First-principles data

triclinic Pd3As (P1), neutral hydrogen interstitial defect, 32-atom cell / HSEsol / average DOS within approximately ±0.4 eV of the Fermi level 0.298 states/eV per atom
tetragonal Mn2Pt9Pd (P4/mmm), neutral platinum-site vacancy (site 1 of 4), 48-atom cell / GGA-PBEsol / average DOS within approximately ±0.4 eV of the Fermi level 1.081 states/eV per atom / spin polarization near the Fermi level 19.97 % / maximum local spin moment 3.748 μB
tetragonal HfRuGa5 (P4/mmm), neutral carbon interstitial defect, 28-atom cell / r2SCAN+SOC / average DOS within approximately ±0.4 eV of the Fermi level 0.332 states/eV per atom
trigonal Nb3TiC2Sn2 (P3m1), substitutional arsenic on the tin site (next to 6 Nb and 6 Sn), 1 in 8 / r2SCAN+SOC / average DOS within approximately ±0.4 eV of the Fermi level 0.473 states/eV per atom
tetragonal Sr2Cu6As5 (I4/mmm), neutral strontium interstitial, 26-atom cell / r²SCAN / average DOS within approximately ±0.4 eV of the Fermi level 0.200 states/eV per atom
Nb2Ir9Rh (P4/mmm), Au substituting for Ir (site 2 of 4), 5.56% Au / HSE / average DOS within approximately ±0.4 eV of the Fermi level 0.591 states/eV per atom
AgCu8Se6 (R-3), neutral Cu interstitial, 30-atom cell / GGA-PBEsol / average DOS within approximately ±0.4 eV of the Fermi level 0.446 states/eV per atom
AuCu3Zn4 (P4/mmm), Sn substituting for Zn, 1 in 16 / GGA-PBEsol / average DOS within approximately ±0.4 eV of the Fermi level 0.248 states/eV per atom
tetragonal MnCoGa2 (I4/mmm), substitutional aluminum on the gallium site, 1 in 16 / r²SCAN (remark: doubtful: it relaxed to a cell whose proportions differ from the given one's by over 8%) / average DOS within approximately ±0.4 eV of the Fermi level 0.394 states/eV per atom / cell spin magnetic moment 0.001 μB / maximum local spin moment 3.567 μB
L10 iron platinum (P4/mmm), substitutional zinc on the iron site, 12.5% Zn / GGA-PBEsol / average DOS within approximately ±0.4 eV of the Fermi level 0.745 states/eV per atom / spin polarization near the Fermi level -40.59 % / cell spin magnetic moment 23 μB / maximum local spin moment 2.989 μB
CsCl-type ruthenium aluminide, substitutional chromium on the aluminum site, 1 in 16 / HSEsol / average DOS within approximately ±0.4 eV of the Fermi level 0.520 states/eV per atom
famatinite-type Cu3AsSe4 / HSE / average DOS within approximately ±0.4 eV of the Fermi level 0.043 states/eV per atom